DFT results

Compound & Space group & System & Method & Remark & Result \\
\hline
CuCl(110) slab & - & ligand transfer Cl* + CH3COOH → CH3COO* + HCl, which hands CH3COO to a top Cu atom (originally bonded to 3 Cl), 1.60 nm² supercell & RPBE//r2SCAN+rVV10 & not checked against measurements; the ligand ends on another atom; the product has a lower form; the whole slab distorted, so it may not be the real surface & energy of the separated products relative to the separated reactants 0.98 eV \\
α-Al2O3(0001) bearing 15.3 bridging OH per nm² (hydroxylated) & - & reaction O-H* + (O)2GaMe* → (O)3Ga* + CH4 (later ligand exchange; following O-H* + GaMe3 → O-GaMe2* + CH4 and then O-H* + O-GaMe2* → (O)2GaMe* + CH4; the grafted Ga is bonded to two O and one OH of the surface), cell area 1.37 nm² & r2SCAN+rVV10 & - & zero-point-energy contribution to the activation barrier -0.15 eV; zero-point contribution to the reaction energy, products at infinite separation -0.06 eV \\
ferroelectric LiNbO3 & - & Fe incorporated on the Li sublattice, atoms exchanged with reservoirs of the pure elements & HSE06 hybrid DFT & a hybrid suits this metal reservoir poorly; not checked against measurements & E_form (E_F at midgap) -0.03 eV; thermodynamically stable charge state at E_F = E_VBM + E_g/2 2 e; formation energy at the VBM for charge state +5 -7.84 eV; formation energy at the VBM for charge state +4 -7.02 eV; formation energy at the VBM for charge state +3 -6.10 eV; formation energy at the VBM for charge state +2 -5.16 eV \\
LiF(100) & - & ligand transfer F* + SiFCl3 → Cl* + SiF2Cl2, which hands Cl to a top Li atom (originally bonded to 5 F), 1.18 nm² cell & RPBE//r2SCAN+rVV10 & r2SCAN+rVV10 missed its lab check on barriers; a lower path may exist; the saddle may be that of another motion & E_a from the adsorbed state 0.88 eV; energy of the TS referenced to the separated reactants 1.15 eV; E_a,rev (from the adsorbed products) 0.94 eV; E_a,overall (largest rise from any state to a later one, incl. desorption) 1.15 eV \\
CHCHCHCCH* dissociation to CHCHCH* + CHC* on NiAl(100)-Al & - & - & harmonic transition-state theory on r2SCAN+rVV10//rev-vdW-DF2 & the same calculation in rev-vdW-DF2 missed its lab check on barriers & log₁₀ of the forward rate constant k_f (s⁻¹) at 200 °C -1.5; log₁₀ of the forward rate constant k_f (s⁻¹) at 300 °C 1.0; log₁₀ of the forward rate constant k_f (s⁻¹) at 400 °C 2.8; log10 of the reverse rate constant in s⁻¹ at 300 °C, per site at unit coverages -2.0 \\
reaction Ti(CH3)2Cp2* → Ti(CH3)2(Cp)* + (Cp)* on Si-terminated C54-TiSi2(111) precovered with 5.5 I per nm² & - & supercell area of 1.82 nm² & harmonic transition-state theory on r2SCAN+rVV10//rev-vdW-DF2 & the same calculation in rev-vdW-DF2 missed its lab check on clean surfaces' barriers; the surface itself rearranges; DFT didn't follow the whole path; may be too fast, as any rise to the separated fragments isn't counted & log₁₀ of the forward rate constant k_f (s⁻¹) at 200 °C -1.9; log₁₀ of the forward rate constant k_f (s⁻¹) at 300 °C 0.6; log₁₀ of the forward rate constant k_f (s⁻¹) at 400 °C 2.3 \\
HCOOH* → HCOO* + H* on Rh(111) with 2.5 Me-amd per nm² & - & 1.57 nm² cell, Me-amd: N,N'-dimethylacetamidinate & RPBE//rev-vdW-DF2 & the clean surface's value is doubtful; the clean surface's cell may differ in width & change in apparent activation energy relative to the clean surface, both measured from the gas phase 0.21 eV \\
CH3CH2I* dissociation to C2H5* + I* on CH2CHCH2/Mo(110) with 2.7 CH2CHCH2 species/nm² & - & supercell area of 1.12 nm² & r2SCAN+rVV10//rev-vdW-DF2 & the same calculation in rev-vdW-DF2 missed its lab check on clean surfaces' barriers & barrier height from the adsorbed reactant to the transition state 0.16 eV; reverse barrier height, E_b,rev, from products at infinite separation on the surface 2.41 eV; change in apparent activation energy relative to the clean surface, both measured from the gas phase 0.27 eV \\
rock-salt MgO & - & As incorporated on the Mg sublattice, neutral charge state, 1 unpaired electron, defect concentration 1 × 10²⁰ cm⁻³, T = 300 K, RTA & HSE06 (partly with r2SCAN force constants) + T-matrix and Boltzmann transport & the same calculation in r2SCAN missed its lab check; leaves out scattering by the defect's spin or reorientation & ν at 50% cumulative κ_L 6.1 THz; Λ_ph at 50% cumulative κ_ph 22 nm \\
amorphous In-Zn-O with In:Zn = 1:2 & - & Zn atom (neighbours O at 2.00, 2.03, 2.13, 2.18 and 2.23 Å; nearest metal Zn at 2.59 Å; 1.83 Å from the defect) at an O vacancy with one H 2.7 Å away (charge 0; as H on metal; the missing O was bonded to 1 In and 3 Zn; the metals nearest to the vacant site are Zn at 1.8 Å, Zn at 1.9 Å, Zn at 1.9 Å, In at 2.6 Å and In at 2.9 Å) & HSE06 on r2SCAN geometries & not checked against measurements; a learned potential made the glass; it may ionize in a larger cell; the isotropic part lacks core polarization; this form is never the stable one in HSE06 & A_iso(⁶⁷Zn) 33.2 MHz; ⁶⁷Zn hyperfine principal value (smallest in magnitude) 28.3 MHz; ⁶⁷Zn hyperfine tensor eigenvalue of second-largest magnitude 31.3 MHz; principal ⁶⁷Zn hyperfine coupling constant of largest magnitude 40.0 MHz \\
amorphous Ga-Zn oxide (Ga:Zn = 5:1) & - & O atom (bonded to 3 Ga; 3.66 Å from the defect) at an O vacancy holding two H (charge 0; as two H on metals; the missing O was bonded to 3 Ga; nearest metals Ga at 1.7 Å, Ga at 1.9 Å, Ga at 2.1 Å, Zn at 2.9 Å and Ga at 3.0 Å) & HSE06 on r2SCAN geometries & such values missed their lab check; a learned potential made the glass & ¹⁷O quadrupole coupling constant (C_Q) 5.05 MHz \\
NV2 & P-31m, trigonal & interstitial Fe (Fe_i) diffusion & r2SCAN meta-GGA & - & Bader atomic charge of iron in the transition-state configuration -0.38 e; transition-state iron magnetic moment 1.06 Bohr magnetons; relaxation volume at the saddle point 11.5 Å³; d_min(Fe-V) at the TS 1.96 Å; d_min(Fe-N) at the TS 2.12 Å \\
a-Ga2O3 & - & Ga atom (bonded to 4 O; 3.48 Å from the defect) at an O vacancy holding two H (charge +2; as one H on metal and a hydroxyl; the missing O was bonded to 3 Ga; nearest metals Ga at 1.8 Å, Ga at 1.9 Å, Ga at 2.3 Å, Ga at 3.0 Å and Ga at 3.7 Å) & HSE06 on r2SCAN geometries & such values missed their lab check; a learned potential made the glass & gallium-71 quadrupolar coupling C_Q -22.0 MHz \\
P-4m2 Si3Ge with 7.5×10²⁰ S atoms/cm³ occupying 2.08% of the Si positions & - & ordered alloy, charge-neutral dopants repeated periodically, Si_2Ge_2-coordinated site, cell at the pristine-host r2SCAN lattice, site symmetry mm2 (C2v), spin-orbit omitted & r2SCAN meta-GGA & not checked against measurements; another form is close in energy, and other methods may prefer it; its carriers are neither clearly free nor bound & calculated Δ(E_C − E_V) on doping for the host-like band edges 0.044 eV \\
HfSi2 & Cmcm, orthorhombic & freestanding (010) thin film (t = 1.7 nm), 11-atomic-layer slab, both surfaces Si-terminated, unrelaxed spacing of 2.10 Å to the subsurface Hf layer, T = 300 K, transport along [100] & PBEsol + non-self-consistent spin-orbit coupling on rescaled r2SCAN geometries & not checked against measurements & conductance per unit width in the ballistic limit (Fermi energy shifted by -0.2 eV) 12.5 G₀/nm; conductance per unit width in the ballistic limit (Fermi energy shifted by -0.1 eV) 11.8 G₀/nm; conductance per unit width in the ballistic limit (Fermi energy shifted by +0.1 eV) 10.4 G₀/nm; conductance per unit width in the ballistic limit (Fermi energy shifted by +0.2 eV) 10.6 G₀/nm \\
rutile O2Ti & P42/mnm, tetragonal & Re incorporated on the Ti sublattice, charge 0, spin 3/2, about D2h symmetry, nucleus: Ti with 6 O at 1.93 to 1.99 Å, 3.57 Å from the atom with the most spin, mean of 4 alike & r2SCAN on HSE06 geometries & not checked against measurements & C_Q(⁴⁷Ti) -14.5 MHz \\
gaseous Mn2(CO)10 & - & name: dimanganese decacarbonyl & ωB97M-V//ωB97X-D3(BJ) & far from the other functionals; the double hybrid and the other functionals disagree & IE_ad 7.48 eV \\
cubic O3Y2 & Ia-3, cubic & Zr incorporated on the Y sublattice, charge 0, spin 1/2, on the Y site with 6 O at a mean 2.28 Å, about C3 symmetry, nucleus: Zr with 6 O at 2.17 to 2.25 Å, part of the defect and with the most spin & HSE06 hybrid DFT & - & net spin within the atom's Voronoi cell 0.472 electrons; spin-up minus spin-down s occupation in the atom's PAW sphere 0.048 electrons; atomic d spin population ρ_d (PAW sphere) 0.289 electrons \\
amorphous In-Zn-O with In:Zn = 5:1 & - & O atom (bonded to 2 In and 3 Zn at 1.97 to 2.61 Å), quenched structure 5, no defects & r2SCAN with semicore states & such values missed their lab check; a learned potential made the glass & ¹⁷O quadrupole coupling constant (C_Q) 1.27 MHz \\
quartz (O2Si) & P3221, trigonal & Ir incorporated on the Si sublattice, charge -1, spin 1, about C2 symmetry, nucleus: Ir with 4 O at 1.94 to 1.95 Å, part of the defect and with the most spin & HSE06 hybrid DFT & transition-metal guests' couplings missed their lab check; the orbital term is left out, and may be large; the isotropic part lacks core polarization; in a test radical the isotropic part was over 25% off the all-electron value & anisotropic ¹⁹³Ir hyperfine constant b (A∥ = a + 2b) 7.33 MHz \\
single Ga adatom on the Cu(110) surface & - & - & transition-state theory on PBEsol with r2SCAN+rVV10's prefactor & the same calculation in r2SCAN+rVV10 missed its lab check on barriers & rate constant k_hop(25 °C) per path, easiest direction 9.9e+07 s⁻¹; rate constant k_hop(100 °C) per path, easiest direction 7.4e+08 s⁻¹; rate constant k_hop(250 °C) per path, easiest direction 7.4e+09 s⁻¹; rate constant k_hop(400 °C) per path, easiest direction 2.6e+10 s⁻¹ \\
SrO-terminated tetragonal SrTiO3(001), initially clean, with 14.9 HF nm⁻² adsorbed & - & 1.21 nm² supercell & r2SCAN+rVV10 & a rebuilt layer, which a real surface needn't reach & ΔV_vac relative to the unmodified surface, referenced to the bulk-like potential in the slab interior 3.10 eV \\
the aqueous cleavage of the Si-Si bond of SiH3-SiH3 (a cluster model of silicon) by OH⁻ & - & 1 further explicit water, etchant at 1 mol/L, associative path & r2SCAN-D4/SMD//B3LYP-D4 & this method missed its lab check; with so few waters the separated reactants lie too high, so the etchant seems too reactive & ΔG_RC relative to isolated reactants (T = 25 °C) 25.0 kJ mol⁻¹; activation free energy from the separated reactants to the first transition state (Si–O bond formation) at 25 °C 34.1 kJ mol⁻¹; ΔG(INT1, adduct) at 25 °C relative to separated reactants 9.0 kJ mol⁻¹; Gibbs free energy of TS2 (Si–Si bond cleavage) relative to the separated reactants at 25 °C 20.5 kJ mol⁻¹; free energy of intermediate 2, with the bond cleaved and a new group on the centre, relative to the isolated reactants at 25 °C -5.6 kJ mol⁻¹; ΔG(TS3, H transfer) vs. separated reactants at 25 °C -11.5 kJ mol⁻¹ \\
the reaction AlH(Me-amd)* → AlH* + Me-amd* on Co(0001) & - & Me-amd: N,N'-dimethylacetamidinate & r2SCAN+rVV10//rev-vdW-DF2 & the same calculation in rev-vdW-DF2 missed its lab check & barrier height from the adsorbed reactant to the transition state 0.96 eV \\